When Ga₄As₃Bi (space group Amm2, no. 38) (Amm2-ordered) is calculated with DFT-r2SCAN, the atomic volume is 24.9 Å3/atom. When RbKSrCr₂O₈ (space group R3m, no. 160) (+4.5% equibiaxial strain in (0001)) is calculated with HLE16 (remark: doubtful), the directional harmonic mean hole mass ⟨1/mh*⟩⁻¹ is 5.483 m₀. When C6H8N2 (space group P21/c) (at 6 GPa) is calculated with rVV10 (remark: without LO-TO splitting), the highest optical phonon frequency at Γ is 3108 cm⁻¹. When HfCu₂Zn (space group P4/mmm, no. 123) is calculated with MACE-MPA-0 (machine-learned potential), the isotropic shear modulus μ (Hill approximation) is 28.88 GPa, the Hill-averaged Young's modulus is 78.30 GPa, the elastic stiffness constant C11 is 120.8 GPa, the elastic stiffness constant C12 is 81.67 GPa, the elastic stiffness constant C13 is 85.77 GPa and the elastic stiffness constant C33 is 88.09 GPa.